Simulation summary

Formula, Case, Method, Remark, Result
"α-quartz SiO2(0001) with 9.7 geminal silanols per nm², after adding 2.8 HF per nm²", "one impact of a neutral 50 eV Ar atom, incident along the normal, on a line that passes 1.49 Å from H 2.4 Å above the top and 1.65 Å from O 1.6 Å above the top, slab at 0 K", r2SCAN molecular dynamics, "the total energy wasn't well conserved; one trajectory, not a mean", "kinetic energy of the atoms that stay (at the run's end, after 252 fs) 15.95 eV; gain in potential energy (at the run's end, after 252 fs) 21.14 eV; energy carried off by the damping that stands for the surrounding solid (at the run's end, after 252 fs) 12.44 eV"
β-Si3N4(0001) with 6.0 NH2 and 6.0 NH per nm², "one impact of a neutral 50 eV Ar atom, incident along the normal, on a line that passes 1.55 Å from H 0.1 Å above the top and 0.40 Å from H 0.8 Å below the top, slab at 0 K", r2SCAN molecular dynamics, "one trajectory, not a mean", "kinetic energy of the atoms that stay (at the run's end, after 283 fs) 9.46 eV; gain in potential energy (at the run's end, after 283 fs) 11.72 eV; energy carried off by the damping that stands for the surrounding solid (at the run's end, after 283 fs) 24.01 eV"
bare amorphous Al2O3, "one impact of a neutral 5 eV H atom, normal incidence, impact line 0.79 Å from an O atom 0.6 Å below the top and 0.88 Å from an Al atom 1.2 Å below the top, slab at 0 K", r2SCAN molecular dynamics, "one trajectory, not a mean; a learned potential made the glass", "kinetic energy of the atoms that stay (at the run's end, after 86 fs) 0.59 eV; gain in potential energy (at the run's end, after 86 fs) 0.72 eV; energy carried off by the damping that stands for the surrounding solid (at the run's end, after 86 fs) 0.02 eV"